orthorhombic palladium phosphide sulfide (PdPS) (space group Pbcn)
functional: r2SCAN+rVV10
density: 5.18 g/cm³
energy above competing phases: -60 meV/atom
cohesive energy: 4.20 eV/atom
experimental value: density 5.13 g/cm³ (single crystal, directly measured)

orthorhombic PbMg2O4 (space group Pbam)
functional: r2SCAN meta-GGA
density: 6.34 g/cm³
cohesive energy: 4.57 eV/atom

BaSr3W4O4N8 (space group P1)
functional: r2SCANh
calculated band gap: 1.90 eV

BeSiP2 (space group I-42d), pair: Be Si
functional: a learned potential, in random cells that it relaxed and DFT didn't
ordering energy by a learned potential, in cells that it relaxed and DFT didn't: 110 meV per atom